Calculations on Mn4Pd5Au (C2/m, No. 12) with r²SCAN yield a net magnetization of 0.00 μ_B/atom.
Calculations on MgZrCo2 (P4/mmm) with r²SCAN yield a net magnetization of 0.00 μ_B/atom.
With r²SCAN, we obtain for LaCo2GeP (I4mm, No. 107) a net magnetization of 0.35 μ_B/atom.
With r²SCAN, we obtain for Zr3CuZn3 (Imm2, No. 44) a net magnetization of 0.24 μ_B/atom.
Calculations on Rb2Mo(IO3)6 (R-3, No. 148) with r²SCAN yield a net magnetization of 0.00 μ_B/atom.
With r²SCAN, we obtain for AgTi2Se4 (P2/m, No. 10) a net magnetization of 0.00 μ_B/atom.
With r²SCAN+U, we obtain for Sr6Ca2Co3Fe5O24 (P2, No. 3) a net magnetization of 0.72 μ_B/atom.
With r²SCAN, we obtain for LaMnAl4 (Pmma) a net magnetization of 0.00 μ_B/atom.
Calculations on MnRhSn (P63/mmc, No. 194) with r²SCAN yield a net magnetization of 1.37 μ_B/atom.
With r²SCAN, we obtain for Fe3CoPt12 (P4/mmm) a net magnetization of 0.00 μ_B/atom.
Calculations on Na3CaCe2S6 (C2/m) with r²SCAN yield a net magnetization of 0.00 μ_B/atom.
Calculations on Sr2MnGeSe5 (Cmc21, No. 36) with r²SCAN+rVV10 yield a net magnetization of 0.00 μ_B/atom.
With r²SCAN, we obtain for Ba8RhAu4 (R-3m, No. 166) a net magnetization of 0.06 μ_B/atom.
With r²SCAN+U, we obtain for Rb2Pu3AsO12 (P-1, No. 2) a net magnetization of 0.39 μ_B/atom.
With r²SCAN+U, we obtain for Fr2MoF6 (I4/mmm, No. 139) a net magnetization of 0.22 μ_B/atom.
Calculations on MnNi6As (P4/mmm, No. 123) with r²SCAN yield a net magnetization of 0.87 μ_B/atom.
With r²SCAN, we obtain for wurtz-stannite Cu2FeSiS4 a net magnetization of 0.00 μ_B/atom.
With r²SCAN, we obtain for Ti4Co2Ni3 (C2/m, No. 12) a net magnetization of 0.02 μ_B/atom.
Calculations on Fe(SeO4)F (C2/c, No. 15) with r²SCAN+U yield a net magnetization of 0.00 μ_B/atom.
Calculations on NaLa6OsI12 (R-3, No. 148) with r²SCAN+rVV10 yield a net magnetization of 0.00 μ_B/atom.
With r²SCAN, we obtain for KCoMoS3 (P21/m, No. 11) a net magnetization of 0.00 μ_B/atom.
With r²SCAN+rVV10, we obtain for K2NbBr4F2 (C2/m, No. 12) a net magnetization of 0.00 μ_B/atom.
Calculations on Rb2TaCl4F2 (C2/m, No. 12) with r²SCAN+rVV10 yield a net magnetization of 0.00 μ_B/atom.
With r²SCAN, we obtain for HfFeIrIn (F-43m) a net magnetization of 0.00 μ_B/atom.